DFT results

Formula, Space group, System, Functional, Remark, Result, measured
Mo16Co13Si19, "Amm2, No. 38", -, DFT (r2SCAN), -, shear modulus 147.8 GPa; elastic modulus (E) 375 GPa, -
manganese orthogermanate, "I-42d, No. 122", -, DFT (r2SCAN), -, maximum local magnetic moment 3.99 μ_B; μ_0M_s 0.00 T; energy advantage of parallel spin alignment over the best alternative arrangement -79 meV per magnetic atom, -
Th2W2O7, "Fd-3m, No. 227", -, r2SCAN+U, -, V/N 14 Å³ per atom, -
Mg3VN2Se2, "Pc, No. 7", -, r2SCAN+rVV10, -, V/N 16 Å³ per atom, -
Bi2Ni2S5, "C2/m, No. 12", -, r2SCAN+rVV10, -, V/N 20 Å³ per atom, -
CoFe3In4O12, "P21/m, No. 11", -, r2SCAN+U, -, theoretical energy gap 1.5 eV, -
MnFeF6, "P21/c, No. 14", -, r2SCAN+U, -, V/N 13 Å³ per atom, -
titanium sesquioxide, "Ia-3, No. 206", "j: 0.25, double counting: following, bands: r2scan, kelvin: 600", "r2SCAN+DMFT at 600 K with J = 0.25 eV, paramagnetic", -, DMFT-calculated electronic gap of the paramagnet 0.0 eV; maximum persistent local magnetic moment along one axis in the paramagnetic state (DMFT) 0.86 μ_B; highest DMFT-calculated instantaneous local moment along the quantization axis 1.29 μ_B, "Ti2O3 (α, R-3c): band gap = 0.1 eV (approximate value)"
BaCa2O3, "P21/m, No. 11", -, DFT (r2SCAN), -, volumetric mass density 4.58 g/cc; decomposition energy ΔEd (compound minus competing phases) 46 meV/atom; cohesive energy of the solid 5.47 eV/atom, -
NiPd4Hg3, "P4/mmm, No. 123", -, DFT (r2SCAN), -, V/N 16 Å³ per atom, -
CuO, P21/c, -, r2SCAN+U, -, net spin moment 0.0 Bohr magnetons per atom, -
ordered Cs0.25K0.5Li0.25Ge, "Pnma, No. 62", -, HSEsol, -, theoretical energy gap 1.8 eV, -
LiGeTe2 (102), "P2/m, No. 10", -, r2SCAN+rVV10, -, surface formation energy 0.4 J/m2, -
MnCo3 (112), "Immm, No. 71", -, DFT (r2SCAN), -, E_vac − EF 4.4 eV, -
Bi2Ge2Se5, "P-3m1, No. 164", -, r2SCAN+rVV10, -, ΔHf -0.3 eV/atom, -
CoZn2In, "Pmmm, No. 47", -, DFT (r2SCAN), -, volumetric mass density 7.31 g/cc; decomposition energy ΔEd (compound minus competing phases) 255 meV/atom; cohesive energy of the solid 2.32 eV/atom; DOS at EF 0.46 per eV per atom, -
NiPtGeO5, P-1, -, r2SCAN+U, -, ΔHf -1.2 eV/atom, -
ordered Mg0.5Cd0.5As4 (1-10), "P-1, No. 2", -, r2SCAN+rVV10, -, E_vac − EF 4.5 eV, -
MnSnVO6, "P21/c, No. 14", -, r2SCAN+U+rVV10, -, volumetric mass density 5.05 g/cc; decomposition energy ΔEd (compound minus competing phases) 66 meV/atom, -
NaLi3Hg2O4, Pm, (10-1) surface, DFT (r2SCAN), may be polar, surface formation energy 0.5 J/m2, -
Co3Si4O10F2, P-1, -, r2SCAN+U+rVV10, -, ΔHf -2.6 eV/atom, -
AgTa2Se4, "P63/mmc, No. 194", non-spin-polarized, r2SCAN+rVV10, -, ΔHf -0.8 eV/atom, -
NiGaTe2, "I4/mmm, No. 139", -, r2SCAN+rVV10, -, V/N 23 Å³ per atom, -
MgB2C2, Pnnm, -, DFT (r2SCAN), -, volumetric mass density 3.12 g/cc; cohesive energy of the solid 5.46 eV/atom, -
BaMgAsF, "P63mc, No. 186", -, r2SCAN+rVV10, -, net spin moment 0.0 Bohr magnetons per atom, -
LiCrB2O4F2, "C2/c, No. 15", -, r2SCAN+U, -, maximum local magnetic moment 2.40 μ_B; μ_0M_s 0.00 T; energy advantage of parallel spin alignment over the best alternative arrangement -29.4 meV per magnetic atom, -
FeInHf2O6, Pca21, -, r2SCAN+U, -, net spin moment 0.0 Bohr magnetons per atom, -
NiMnTe3, "Cm, No. 8", -, r2SCAN+rVV10, -, V/N 24 Å³ per atom, -
CuIn2Si2N5, "Pbcm, No. 57", -, DFT (r2SCAN), -, net spin moment 0.0 Bohr magnetons per atom, -
CaZnSn2, "R3m, No. 160", -, DFT (r2SCAN), -, ΔHf -0.4 eV/atom, -
LaZnSiSb, "P-3m1, No. 164", -, r2SCAN+rVV10, -, net spin moment 0.0 Bohr magnetons per atom, -
BaZrN2, "P4/nmm, No. 129", -, diffusion Monte Carlo on cohesion (with LDA's fixed nodes), -, E_coh (DMC) 5.95 eV/atom, -